At the r2SCAN+U level, PuAgF5 (space group C2/c) shows an electrons per atom (filled shells, Ag 4d) of 9.9, a band centre from the valence band top (filled shells, Ag 4d) of -0.60 eV, an electrons per atom (filled shells, Pu 6d) of 1.1, a band centre from the valence band top (filled shells, Pu 6d) of -4.73 eV, an electrons per atom (filled shells, Pu 5f) of 4.7 and a band centre from the valence band top (filled shells, Pu 5f) of -1.91 eV. At the r2SCAN+rVV10 level, Tl4OBrCl (space group P21/m) shows an electrons per atom (filled shells, Br 4p) of 5.3, a band centre from the valence band top (filled shells, Br 4p) of -2.04 eV, an electrons per atom (filled shells, Cl 3p) of 5.4 and a band centre from the valence band top (filled shells, Cl 3p) of -2.44 eV. According to r2SCAN, Ga2Mn3Tm3Si (space group P-62m) has an electrons per atom (filled shells, Tm 5d) of 2.2, a band centre from the Fermi level (filled shells, Tm 5d) of -2.14 eV, an electrons per atom (filled shells, Mn 3d) of 5.5, a band centre from the Fermi level (filled shells, Mn 3d) of -3.13 eV, an electrons per atom (filled shells, Ga 4s) of 1.2 and a band centre from the Fermi level (filled shells, Ga 4s) of -6.49 eV. At the r2SCAN+rVV10 level, VHfAt6 (space group P-31m) shows an electrons per atom (filled shells, Hf 5d) of 2.7, a band centre from the valence band top (filled shells, Hf 5d) of -2.86 eV, an electrons per atom (filled shells, V 3d) of 3.8, a band centre from the valence band top (filled shells, V 3d) of -0.82 eV, an electrons per atom (filled shells, At 6p) of 5.2 and a band centre from the valence band top (filled shells, At 6p) of -2.29 eV. According to r2SCAN, InNbTa4 (space group C2/m) has an electrons per atom (filled shells, Ta 5d) of 3.9, a band centre from the Fermi level (filled shells, Ta 5d) of -2.07 eV, an electrons per atom (filled shells, Nb 4d) of 4.4, a band centre from the Fermi level (filled shells, Nb 4d) of -1.92 eV, an electrons per atom (filled shells, In 5s) of 1.1 and a band centre from the Fermi level (filled shells, In 5s) of -6.78 eV. At the r2SCAN+rVV10 level, HfCs2I5Cl (space group I4mm) shows an electrons per atom (filled shells, Cs 5p) of 6.0, a band centre from the valence band top (filled shells, Cs 5p) of -7.52 eV, an electrons per atom (filled shells, Hf 5d) of 2.6, an electrons per atom (filled shells, I 5p) of 5.4, a band centre from the valence band top (filled shells, I 5p) of -1.51 eV and an electrons per atom (filled shells, Cl 3p) of 5.4. According to r2SCAN, Al8C3N4 (space group R-3m) has an electrons per atom (filled shells, Al 3p) of 1.0, a band centre from the Fermi level (filled shells, Al 3p) of -5.77 eV, an electrons per atom (filled shells, C 2p) of 3.9, a band centre from the Fermi level (filled shells, C 2p) of -3.63 eV, an electrons per atom (filled shells, N 2p) of 4.5 and a band centre from the Fermi level (filled shells, N 2p) of -5.19 eV. At the r2SCAN level, Ga3PtMg3Si2 (space group P-62m) shows an electrons per atom (filled shells, Si 3p) of 3.6 and a band centre from the Fermi level (filled shells, Si 3p) of -3.13 eV. According to r2SCAN, Rh3Li2B2 (space group Pbam) has an electrons per atom (filled shells, Rh 4d) of 8.3, a band centre from the Fermi level (filled shells, Rh 4d) of -3.10 eV, an electrons per atom (filled shells, B 2p) of 2.4 and a band centre from the Fermi level (filled shells, B 2p) of -4.42 eV. At the r2SCAN+U level, VTi2Ba3O8 (space group P-3m1) shows an electrons per atom (filled shells, O 2p) of 5.0 and a band centre from the valence band top (filled shells, O 2p) of -4.26 eV. At the r2SCAN+U level, Ce2Rb5F12 (space group C2/m) shows an electrons per atom (filled shells, Rb 4p) of 6.0, a band centre from the Fermi level (filled shells, Rb 4p) of -10.44 eV, an electrons per atom (filled shells, Ce 5d) of 1.1, a band centre from the Fermi level (filled shells, Ce 5d) of -5.09 eV, an electrons per atom (filled shells, Ce 4f) of 0.8 and a band centre from the Fermi level (filled shells, Ce 4f) of -1.83 eV. According to r2SCAN, Al3PtY (space group P21/m) has an electrons per atom (filled shells, Y 4d) of 2.2, a band centre from the Fermi level (filled shells, Y 4d) of -2.10 eV, an electrons per atom (filled shells, Pt 5d) of 9.0, a band centre from the Fermi level (filled shells, Pt 5d) of -4.56 eV, an electrons per atom (filled shells, Al 3p) of 2.2 and a band centre from the Fermi level (filled shells, Al 3p) of -3.53 eV.